We ran GFN1-xTB (tight binding) on Ga2AlP3 (I-4m2) (-1.5% biaxial strain in the (001) plane) and found that its lowest optical phonon at the zone centre (negative if imaginary) is 86.35 cm⁻¹.
When rosiaite-type CaSb2O6 is calculated with DFT-PBE, the lowest optical phonon at the zone centre (negative if imaginary) is 136.9 cm⁻¹, the mean electronic relative permittivity is 3.587, the long-wavelength refractive index (mean over directions) is 1.894 and the birefringence (extraordinary less ordinary index) is -0.202.
We ran DFT-r2SCAN on PtNiSi (F-43m, no. 216) and found that its lowest optical phonon at the zone centre (negative if imaginary) is 185.5 cm⁻¹.
When Sr2RuNbO6 (I4/m, no. 87) is calculated with DFT-PBEsol, the lowest optical phonon at the zone centre (negative if imaginary) is 16.11 cm⁻¹.
We ran PET-OMAD-S (machine-learned potential) on wurtzite GaN (+2.4% strain along the [1-100] axis, no transverse cell relaxation) and found that its lowest optical phonon at the zone centre (negative if imaginary) is 132.4 cm⁻¹.
We ran EAM (force field) on Al2Cu (P-3m1, no. 164) (+1.5% (11-20) biaxial strain) (remark: doubtful: it relaxed to a cell whose proportions differ from the given one's by over 8%) and found that its lowest optical phonon at the zone centre (negative if imaginary) is 96.97 cm⁻¹.
When Mg4Sn3SiN8 (P3m1, no. 156) is calculated with PET-OMat-S (machine-learned potential), the lowest optical phonon at the zone centre (negative if imaginary) is 84.60 cm⁻¹.
When Ge7SSe3Te3 (Cm, no. 8) is calculated with PET-OMat-S (machine-learned potential), the lowest optical phonon at the zone centre (negative if imaginary) is -96.87 cm⁻¹.